Calculated properties

Calculations on tetragonal PtPdSn4 (P4/mmm) with PBEsol yield a N(E) within ~0.4 eV of EF of 0.385 states/eV per atom.
With PBEsol, we obtain for cubic Y6In2CO (Fm-3m) a N(E) within ~0.4 eV of EF of 0.396 states/eV per atom.
Calculations on neutral Ru on the Na site in trigonal Na2RuF6 (P-31m) (supercell size: 27 atoms) with BEEF-vdW yield a N(E) within ~0.4 eV of EF of 0.429 states/eV per atom, a spin polarization around the Fermi energy of -88.21 %, a total magnetic moment per cell of 5 μ_B and a maximum site-projected spin moment of 1.197 μ_B.
Calculations on a neutral Ge vacancy in rhombohedral ordered Ge0.75Si0.25 (R-3) (supercell size: 64 atoms) with HSE06 yield a N(E) within ~0.4 eV of EF of 0.120 states/eV per atom.
Calculations on substitutional Cd on the Pd site (next to 8 Pd and 4 Ta) in tetragonal TaPd6Bi (P4/mmm) (sublattice concentration 1/24) with r2SCAN yield a N(E) within ~0.4 eV of EF of 0.590 states/eV per atom.
Calculations on substitutional Cu on the Pt site in tetragonal SrPt2GaAl (I-4m2) (sublattice concentration 1/10) with r2SCAN yield a N(E) within ~0.4 eV of EF of 0.441 states/eV per atom.
Calculations on substitutional Ti on the W site (site 4 of 4) in tetragonal NbW7 (P4/mmm) (sublattice concentration 1/28) with r2SCAN yield a N(E) within ~0.4 eV of EF of 0.387 states/eV per atom.
Calculations on Sc2PdGa3 (P63/mmc) with r²SCAN+SOC yield a N(E) within ~0.4 eV of EF of 0.719 states/eV per atom.
With optB88-vdW, we obtain for substitutional Pd on the Ni site in hexagonal LaNiP (P63/mmc) (sublattice concentration 1/12) a N(E) within ~0.4 eV of EF of 0.570 states/eV per atom.
With optB88-vdW, we obtain for monoclinic GaAlNAs (Cm) a N(E) within ~0.4 eV of EF of 0.072 states/eV per atom.
With PBEsol, we obtain for monoclinic Mg3CuS2Te2 (C2) a N(E) within ~0.4 eV of EF of 0.463 states/eV per atom and a mixing enthalpy with respect to I-42d Cu2STe and I-42d Mg2STe of 80.58 meV atom⁻¹.
Calculations on ScCoRhSn (Pmmm) with WC yield a N(E) within ~0.4 eV of EF of 0.552 states/eV per atom, a spin polarization around the Fermi energy of 4.68 % and a maximum site-projected spin moment of 0.814 μ_B.
With HSE06, we obtain for a neutral Nb vacancy (next to 5 Cu and 4 Nb) in Nb3Cu (P4/nmm) (32-atom cell) a N(E) within ~0.4 eV of EF of 0.756 states/eV per atom.
With HSE06, we obtain for monoclinic Cu2GeSSe2 (Cm) a N(E) within ~0.4 eV of EF of 0.081 states/eV per atom.
Calculations on tetragonal Zr4CuGa (I422) with r²SCAN+SOC yield a N(E) within ~0.4 eV of EF of 0.968 states/eV per atom.
Calculations on a neutral C vacancy (next to 2 Ta and 4 Zr) in ZrTa2C3 (I4/mmm) (30-atom cell) with r2SCAN yield a N(E) within ~0.4 eV of EF of 0.284 states/eV per atom.
With HSE06, we obtain for neutral Mg on the Zn site in orthorhombic Sr5MgZn2 (Fmmm) (supercell size: 32 atoms) a N(E) within ~0.4 eV of EF of 0.931 states/eV per atom.
With SCAN, we obtain for A15 Mo3Al (Pm-3n) a N(E) within ~0.4 eV of EF of 0.432 states/eV per atom.
Calculations on neutral Fe on the Mn site (8-fold site) in tetragonal Mn5FeNi4 (P4/m) (supercell size: 30 atoms) with HSE06 (remark: doubtful: the cells may differ in a second way, such as a distortion that only some of them made, so their differences needn't come from the stated change) yield a N(E) within ~0.4 eV of EF of 0.186 states/eV per atom and a spin polarization around the Fermi energy of 29.81 %.
Calculations on a neutral Pd vacancy (next to 6 Ag, 2 Mg and 4 Pd) in monoclinic MgPd6Ag5 (C2/m) (supercell size: 36 atoms) with EV93 yield a N(E) within ~0.4 eV of EF of 0.438 states/eV per atom.
With OFR2, we obtain for substitutional In on the Zn site (site 2 of 2) in hexagonal Sr4Pd5Zn3 (P-6m2) (sublattice concentration 1/9) a N(E) within ~0.4 eV of EF of 0.407 states/eV per atom.
Calculations on orthorhombic Y4Co3Ga (Pmm2) with WC yield a N(E) within ~0.4 eV of EF of 1.024 states/eV per atom, a spin polarization around the Fermi energy of -15.66 % and a maximum site-projected spin moment of 0.665 μ_B.
With HSE06, we obtain for hexagonal Zr5In (P-62m) a N(E) within ~0.4 eV of EF of 0.631 states/eV per atom.
With r²SCAN+SOC, we obtain for a neutral Rh-on-Ru antisite (site 2 of 4) in TaRu2RhAl2 (P4mm) (48-atom cell) a N(E) within ~0.4 eV of EF of 0.527 states/eV per atom.